Calculated properties

When an O atom (bonded to 2 In, 1 Ga and 1 Zn; 3.28 Å from the defect) at interstitial H (charge -1; as H on metal; nearest metals Zn at 1.7 Å, In at 1.9 Å, Zn at 3.2 Å, Ga at 3.3 Å and Ga at 3.3 Å) in amorphous In-Ga-Zn oxide (In:Ga:Zn = 1:1:2) is calculated with r2SCAN meta-GGA (remark: such values missed their lab check; a learned potential made the glass; usually not the lowest form at this charge), the ¹⁷O quadrupole coupling constant (C_Q) is -3.17 MHz and the ηQ is 0.83.
When the aqueous wet-etch step in which water breaks the Ge-H bond of the germanium model cluster GeH(GeH3)(OH)-H (3 additional explicit water molecules, pure water, direct pathway without an adduct) is calculated with LC-ωPBE-D3(BJ)/SMD//B3LYP-D4 (remark: this method missed its lab check), the Gibbs free energy of the reactant complex relative to the separated reactants at 25 °C is 14.8 kJ/mol, the Gibbs energy of the activated complex minus that of the isolated reactants at 25 °C (Ge–O formation and Ge–H rupture with 3-fold hydrogen transfer) is 163.3 kJ/mol and the ΔG of the product complex vs. separated reactants (25 °C) is -0.2 kJ/mol.
When carbon on oxygen's site with extra fluorine near the interface of amorphous SiO2 on amorphous InGaZnO4, model 2 (a-InGaZnO4 side of interface 1, d = 4.0 Å) is calculated with r2SCAN meta-GGA (remark: one site in one model; includes a wider rearrangement of the stack; an unsure charge correction; not checked against measurements), the Eb(F) at constant q = +3 (vs. free F atom, Eb > 0 means bound) is 7.13 eV, the energy required to remove the F atom to a free atom, with the Fermi level at the VBM of amorphous InGaZnO4 is 3.52 eV, the fluorine binding energy (positive when bound, relative to the free atom) for a midgap Fermi level in amorphous InGaZnO4 is 4.27 eV and the energy gain on capture of a free F atom (positive if bound), Fermi level at the a-InGaZnO4 conduction band minimum is 5.03 eV.
When Ni migration by the interstitial mechanism in WSi2 [I4/mmm] is calculated with optB86b-vdW on r2SCAN geometries (remark: not checked against measurements; may not be converged with the cell's size; a lower path may be missing), the E_sol of Ni at the highest saddle point (μ_Ni = E_bulk) is 5.39 eV.
When N_O in amorphous In-Ga-Zn-O (In:Ga:Zn = 2:1:2) (4-fold O site, pre-defect distances 2.03/2.08 Å to Zn and 2.11/2.25 Å to In) is calculated with HSE06 hybrid DFT (remark: a learned potential made the glass; not checked against measurements, and a related check on crystals missed; a single hole may be bound too weakly; one site in one model), the donor ionization energy (1+/0) is 0.64 eV, the transition level ε(0/1−) measured down from the CBM is 0.74 eV, the transition level ε(1+/0) measured from the VBM is 1.73 eV and the acceptor ionization energy (0/1−) is 1.64 eV.
We ran r2SCAN meta-GGA on a P_O center in sapphire (Al2O3) (spin magnetic moments of 0 and 1 μB in charge states +1 and 0, respectively) and found that its mass-weighted lattice relaxation ΔQ between the +1 and 0 charge states is 3.70 amu^½ Å and its maximum atomic displacement between charge states +1 and 0 is 0.58 Å.
We ran HSE06 hybrid DFT on a Zn_i center in WO3 [P21/c] (using elemental reference phases for the atomic chemical potentials) (remark: a lower state may be missing; not checked against measurements) and found that its energy of defect formation with the Fermi level at the gap centre is -2.73 eV, its favored charge state for the Fermi level at the gap center is 2 e, its defect formation energy ΔHD,q (q = +2, EF = EV) is -5.84 eV and its defect formation energy ΔHD,q (q = +1, EF = EV) is -2.86 eV.
We ran r2SCAN meta-GGA on N on O's site in amorphous In-Ga-Zn oxide (In:Ga:Zn = 1:4:1) (at an O site originally bonded to Ga at 1.88 Å, Ga at 1.89 Å, Ga at 2.00 Å, Fermi level at the conduction band minimum, against ½N2 and ½O2) (remark: a learned potential made the glass; not checked against measurements, and a related check on crystals missed; one site in one model; may include the glass's own relaxation; includes a lasting rearrangement of the glass) and found that its formation energy of the defect in the +1 charge state is 6.12 eV.
When an O atom (bonded to 3 In and 1 Ga; 3.83 Å from the defect) at interstitial H (charge -1; as H on metal; nearest metals Ga at 1.8 Å, In at 1.8 Å, In at 2.9 Å, Ga at 3.0 Å and Ga at 3.3 Å) in amorphous indium-gallium oxide (2:1 In:Ga) is calculated with r2SCAN meta-GGA (remark: not checked against measurements; a learned potential made the glass; usually not the lowest form at this charge; without the cell's charged background, about 0.2 eV higher per unit of positive charge; with the core hole its sign may differ), the initial-state O 1s binding energy relative to the average for oxygen in the defect-free film is 0.20 eV and the initial-state chemical shift of the O 1s XPS binding energy from the same atom's defect-free value is -0.05 eV.
We ran HSE06 ΔSCF on r2SCAN geometries on B on Si's site next to interstitial O in 4H-SiC [P63mc] (4H polytype, charge -1, on the Si site with 4 C at 1.89 to 1.90 Å, atom: B with 1 O at 1.43 Å and 3 C at 1.73 to 1.75 Å, part of the defect) (remark: such values missed their lab check, which had only other elements) and found that its ΔEB(B 1s) relative to B_Si (q = -1) is 0.23 eV.
We ran r2SCAN meta-GGA on a Ti_Hf center in monoclinic HfO2 (spin magnetic moments of 0 and 1 μB in charge states 0 and -1, respectively) (remark: the host also self-traps holes; such barriers missed their lab check, and real ones can be far lower) and found that its classical hole trapping barrier from configuration-coordinate potential energy curves, defect charge -1 before capture is 1.92 eV and its Marcus hole-capture barrier, q = -1 is 1.61 eV.
We ran r2SCAN-D4//PBE0-D3(BJ) on the gas-phase reaction TeH(NiPr2) → TeH(NHiPr) + propene (remark: not checked against measurements) and found that its enthalpy of activation at 298 K (one step) is 233.7 kJ/mol.
When a freestanding 2.99 nm thick membrane with (0001) surface orientation, made of Ru [P63/mmc] (thickness: 14 atomic layers, top-side adsorbate: ordered O at 7.9 atoms/nm², temperature: 300 K, transport direction: [11-20], partitioning: atomic-sphere projection) is calculated with r2SCAN meta-GGA (remark: a slightly lower magnetic state may exist), the G_ads/G_total (ballistic, adsorbed O) is 0.5 %, the fraction of the ballistic conductance carried by layer 1 from the top is 8.0 %, the fraction of the ballistic conductance carried by layer 2 from the top is 7.1 %, the fraction of the ballistic conductance carried by layer 3 from the top is 6.2 %, the fraction of the ballistic conductance carried by layer 4 from the top is 6.6 % and the fraction of the ballistic conductance carried by layer 5 from the top is 6.7 %.
When an O atom (bonded to 1 In and 2 Zn; 3.60 Å from the defect) at an O vacancy (charge 0; the missing O was bonded to 1 In, 1 Ga and 1 Zn; nearest metals In at 1.7 Å, Ga at 1.7 Å, Zn at 2.4 Å, Ga at 3.0 Å and Zn at 3.7 Å) in low-density amorphous InGaZnO4 (4.75 g/cm³) is calculated with LAK on r2SCAN geometries (remark: such values missed their lab check; a learned potential made the glass), the ¹⁷O quadrupole coupling constant (C_Q) is 5.08 MHz.
When the reaction COH* → CO* + H* on Mo(110) is calculated with harmonic transition-state theory on RPBE//rev-vdW-DF2, the lg(k_fwd/s⁻¹) at 200 °C is 4.3, the lg(k_fwd/s⁻¹) at 300 °C is 5.8, the lg(k_fwd/s⁻¹) at 400 °C is 6.9 and the log10 of the reverse reaction rate per site in s⁻¹ at unit coverages and 300 °C is -2.1.
When TiO2 anatase ((001) film strained 50% of the way to the lattice of CaRuO3, space group I41/amd, the ideal anatase cell's axes a ≤ b) is calculated with PBEsol on r2SCAN+rVV10 geometries (remark: not checked against measurements), the a-axis Born effective charge averaged over the Ti atoms is 6.55 e, the mean Born charge of titanium in the b direction is 6.55 e, the average Born effective charge of Ti along the c axis is 5.77 e, the a-axis Born effective charge averaged over the O atoms is -3.27 e, the mean Born charge of oxygen in the b direction is -3.27 e and the average Born effective charge of O along the c axis is -2.89 e.
When SiBr3(ads) on Si-terminated MoSi2(112), tetragonal phase is calculated with r2SCAN+rVV10//rev-vdW-DF2 (remark: the same calculation in rev-vdW-DF2 missed its lab check), the energy of formation from HBr(g), SiH4(g) and H2(g) is -3.73 eV.
We ran r2SCAN ΔSCF on r2SCAN+rVV10 geometries on an N atom (in C4H12NSi; bonded to 2 C and Si, and to Zr of the surface) of the adsorbed product of the step O-H* + SiH2(NEt2)2 → O-SiH2(NEt2)* + HNEt2 on hydroxylated monoclinic ZrO2 (-111) facet with 4.5 μ-OH groups per nm² (0.75 nm⁻² coverage) (remark: its lab check passed, but had no case like this; the product may have lower forms) and found that its N 1s XPS binding energy referred to the vacuum level of the surface before adsorption and calibrated to a single measured peak is 403.54 eV.
When one Cu atom on a free-standing 1H-MoSe2 monolayer with a top-bottom Se vacancy pair at the closest possible separation is calculated with rev-vdW-DF2 on r2SCAN+rVV10 geometries (remark: not checked against measurements), the cross-layer diffusion barrier starting at the landing site is 2.07 eV.
When Pca2_1 ZrO2:(Gd,Sc) with 3.12% Gd and 3.12% Sc on the cation sublattice and 1.56% charge-compensating V_O on the O sublattice (cell relaxed to zero stress, single Zr30GdScO63 SQS, lowest-energy polarization inversion path found with no imposed uniformity, 32 f.u.) is calculated with r2SCAN meta-GGA (remark: not checked against measurements), the ferroelectric switching barrier is 28.1 meV per formula unit.
When N_O in amorphous In-Ga oxide (In:Ga = 1:2) (at an O site originally bonded to Ga at 1.79 Å, Ga at 1.83 Å) is calculated with r2SCAN meta-GGA (remark: a learned potential made the glass; not checked against measurements, and a related check on crystals missed; one site in one model), the transition level ε(1+/1−) measured from the VBM is 1.21 eV.
We ran a collision-limit estimate on PBE0-D3(BJ) with Lindemann falloff on the gas-phase reaction AlH2F → AlHF + H (remark: not checked against measurements) and found that its log10 of the upper limit to the rate constant in s⁻¹ at 300 °C in 100 Pa of N2 is -18.2.
We ran rev-vdW-DF2//r2SCAN+rVV10 on the reaction Ru(tmm)(CO)3 → C7H5O3Ru* + H* (by C-H scission; Ru(tmm)(CO)3 = tricarbonyl(trimethylenemethane)ruthenium) at a full inhibitor layer of butanethiol (bound by BuSH → C4H9S* + ½ H2; 5.4 per nm²) on bare Pt(111) (1.67 nm² cell) (remark: not checked against measurements; a surface atom is drawn up, over an unknown barrier; from a constrained structure, not a true saddle) and found that its saddle-point energy relative to the isolated reactants is 4.20 eV, its activation energy from the adsorbed state is 4.53 eV and its shift of the transition-state energy by the inhibitor, inhibited less uninhibited surface, each at its best site is 6.53 eV.
When an In atom (bonded to 5 O; 2.82 Å from the defect) at an O vacancy holding one H (charge -1; as H on metal; the missing O was bonded to 3 In; nearest metals In at 1.4 Å, In at 1.9 Å, In at 2.3 Å, In at 3.1 Å and In at 3.8 Å) in amorphous In2O3 is calculated with LAK on r2SCAN geometries (remark: such values missed their lab check, which had only other elements; a learned potential made the glass; metals trap two of the electrons, and in HSE06 such forms are almost never as stable as charge +1), the ¹¹⁵In C_Q is 255 MHz.
We ran r2SCAN meta-GGA on the 24 Zn atoms in amorphous In-Ga-Zn oxide (In:Ga:Zn = 3:1:2) (defect-free, quenched sample 2) (remark: not checked against measurements; a learned potential made the glass) and found that its initial-state ΔBE(Zn 1s), avg. of the 20 atoms bonded to 4 O vs. avg. of all Zn is 0.01 eV and its initial-state ΔBE(Zn 1s), avg. of the 4 atoms bonded to 5 O vs. avg. of all Zn is -0.06 eV.
We ran DFT (PBEsol) on Be+Hf co-substituted rocksalt AlN (cation-site fractions: 4.17% Be, 4.17% Hf) (fully relaxed, single Al44Be2Hf2N48 SQS) (remark: the same calculation in r2SCAN+rVV10 missed its lab check) and found that its total energy relative to the wurtzite structure is 208.2 meV per formula unit.
When the reaction Mo(cht)(CO)3 → Mo(cht)(CO)2* + CO (Mo(cht)(CO)3 = tricarbonyl(cycloheptatriene)molybdenum) on a-Si3N4 slab terminated by NH2 (4.3 nm⁻²) and NH (4.3 nm⁻²) (cell footprint 1.16 nm²) is calculated with r2SCAN+rVV10 (remark: its edge-sharing tetrahedra may be unusually reactive; one patch of a glass that a learned potential made; the slab has a lower form), the length of the Mo-N bond created by the reaction, measured in the product is 2.28 Å.
We ran rev-vdW-DF2 on (CH3)3CNH2(a) → CH3C(CH2)(CH3)NH2(a) + H(a) on the Ir(111) facet (remark: not checked against measurements) and found that its reaction energy at infinite separation of the adsorbed species is -0.23 eV.
We ran r2SCAN+rVV10 on PbTiO3 perovskite (film orientation (001), biaxial strain 0%, space group Amm2 (No. 38), pseudocubic frame with a ≤ b) (remark: not checked against measurements) and found that its a-axis length is 3.986 Å, its lattice parameter b is 3.986 Å, its lattice parameter c is 3.895 Å, its volume per f.u. is 61.89 Å3 and its average cation–anion–cation bond angle between linked octahedra is 167.7 deg.
We ran scalar-relativistic r2SCAN on an isolated pair of neutral In and Pt atoms (lowest electronic state found, the interaction energy over the bare nuclei's repulsion) (remark: not checked against measurements) and found that its ratio of the interatomic potential to the unscreened nuclear Coulomb repulsion at 0.4 Å is 0.0609, its ratio of the interatomic potential to the unscreened nuclear Coulomb repulsion at 0.45 Å is 0.0476, its ratio of the interatomic potential to the unscreened nuclear Coulomb repulsion at 0.5 Å is 0.0380, its ratio of the interatomic potential to the unscreened nuclear Coulomb repulsion at 0.6 Å is 0.0252, its ratio of the interatomic potential to the unscreened nuclear Coulomb repulsion at 0.7 Å is 0.0169 and its ratio of the interatomic potential to the unscreened nuclear Coulomb repulsion at 0.8 Å is 0.0114.
We ran ωB97M-V//PBE0-D3(BJ) on the gas-phase reaction Si2Cl6 + HF → Si(SiCl3)FCl2 + HCl and found that its reaction enthalpy at 298 K is -42.7 kJ/mol, its reaction Gibbs energy, ΔrG, at T = 298 K and p = 1 bar is -48 kJ/mol, its reaction Gibbs energy, ΔrG, at T = 500 K and p = 1 bar is -52 kJ/mol and its reaction Gibbs energy, ΔrG, at T = 700 K and p = 1 bar is -56 kJ/mol.
When CH2CHCHCH(a) → CH2CHCHC(a) + H(a) on the Rh(111) facet is calculated with RPBE//rev-vdW-DF2 (remark: not checked against measurements), the reaction energy at infinite separation of the adsorbed species is -0.13 eV.